First-principles data

DFT (LDA) gives C2SiN4 in Pm an average distance from the C site to its 4 nearest neighbors of 1.508 Å.
DFT (PBEsol) predicts that SiC3O8 in C2, no. 5 has an average distance from the C site to its 4 nearest neighbors of 1.397 Å.
DFT (r2SCAN) gives CSi3 in C2/m, no. 12 an average distance from the C site to its 4 nearest neighbors of 1.893 Å.